Simulation summary

Ca2MgCu3As4 [P-4m2, #115]
functional: r2SCAN meta-GGA
absorption of a small sphere in water (400 to 700 nm): 11 μm²/μm³
absorption of a small sphere in water (700 to 1350 nm): 11 μm²/μm³

GaZr2Te4 [C2/m, #12]
functional: r²SCAN+rVV10
absorption of a small sphere in water (400 to 700 nm): 13 μm²/μm³
absorption of a small sphere in water (700 to 1350 nm): 5.7 μm²/μm³

Rh4CuZn5 [P4/mmm, #123]
functional: r2SCAN meta-GGA
absorption of a small sphere in water (400 to 700 nm): 19 μm²/μm³
absorption of a small sphere in water (700 to 1350 nm): 6.4 μm²/μm³

HfNiPdPt [Pmmm]
functional: r2SCAN meta-GGA
absorption of a small sphere in water (400 to 700 nm): 7.3 μm²/μm³
absorption of a small sphere in water (700 to 1350 nm): 1.3 μm²/μm³

SrMg2Pd [Cmcm, #63]
functional: r2SCAN meta-GGA
absorption of a small sphere in water (400 to 700 nm): 34 μm²/μm³
absorption of a small sphere in water (700 to 1350 nm): 4.3 μm²/μm³

Hf6WBi2 [P-62m, #189]
functional: r2SCAN meta-GGA
absorption of a small sphere in water (400 to 700 nm): 12 μm²/μm³
absorption of a small sphere in water (700 to 1350 nm): 4.5 μm²/μm³

Sc2ZrInB [P4/mmm, #123]
functional: r2SCAN meta-GGA
absorption of a small sphere in water (400 to 700 nm): 12 μm²/μm³
absorption of a small sphere in water (700 to 1350 nm): 5.3 μm²/μm³

TaNiPtCu [I-4m2, #119]
functional: r2SCAN meta-GGA
absorption of a small sphere in water (400 to 700 nm): 9.2 μm²/μm³
absorption of a small sphere in water (700 to 1350 nm): 4.0 μm²/μm³

ZrCoPdZn [F-43m, #216]
functional: r2SCAN meta-GGA
absorption of a small sphere in water (400 to 700 nm): 15 μm²/μm³
absorption of a small sphere in water (700 to 1350 nm): 6.0 μm²/μm³

ZnGa7 [Fm-3m, #225]
functional: r2SCAN meta-GGA
absorption of a small sphere in water (400 to 700 nm): 1.7 μm²/μm³
absorption of a small sphere in water (700 to 1350 nm): 0.57 μm²/μm³

LaAgSi [Immm, #71]
functional: r2SCAN meta-GGA
absorption of a small sphere in water (400 to 700 nm): 18 μm²/μm³
absorption of a small sphere in water (700 to 1350 nm): 5.8 μm²/μm³

Ru5AuAl6 [Immm, #71]
functional: r2SCAN meta-GGA
absorption of a small sphere in water (400 to 700 nm): 16 μm²/μm³
absorption of a small sphere in water (700 to 1350 nm): 11 μm²/μm³

Ca3Pt4Zn7 [C2/m]
functional: r2SCAN meta-GGA
absorption of a small sphere in water (400 to 700 nm): 22 μm²/μm³
absorption of a small sphere in water (700 to 1350 nm): 3.6 μm²/μm³

La4CoBi [C2/m, #12]
functional: r2SCAN meta-GGA
absorption of a small sphere in water (400 to 700 nm): 16 μm²/μm³
absorption of a small sphere in water (700 to 1350 nm): 5.5 μm²/μm³

Zr4InAsN2 [P-6m2]
functional: r2SCAN meta-GGA
absorption of a small sphere in water (400 to 700 nm): 15 μm²/μm³
absorption of a small sphere in water (700 to 1350 nm): 5.1 μm²/μm³

TiTa2V2B6 [Cmmm, #65]
functional: r2SCAN meta-GGA
absorption of a small sphere in water (400 to 700 nm): 13 μm²/μm³
absorption of a small sphere in water (700 to 1350 nm): 4.8 μm²/μm³